| Crystal | Symmetry | Case | Functional | ΔH_sol(Ru on N site) [eV] | ΔH_sol(Ru on N site) at saturation [eV] | Relaxation volume of Ru on the N site [Å3] |
|---|---|---|---|---|---|---|
| monoclinic MgHf5N6 | #12 | isolated Ru impurity | r2SCAN | 5.02 | 6.02 | 15.4 |